DFT results

Calculations on an O atom (bonded to 2 Ga and 2 Zn; 2.83 Å from the defect) at an O vacancy holding one H (charge +1; as H on metal; the missing O was bonded to 2 In, 1 Ga and 1 Zn; nearest metals In at 2.1 Å, Zn at 2.2 Å, Ga at 2.2 Å, In at 2.8 Å and Ga at 3.3 Å) in amorphous phase of InGaZnO4 (3 K/ps quench) with HSE06 on r²SCAN geometries (remark: such values missed their lab check; a learned potential made the glass; includes a lasting rearrangement of the glass) yield an electric quadrupole coupling constant C_Q of the O-17 nucleus of 3.04 MHz.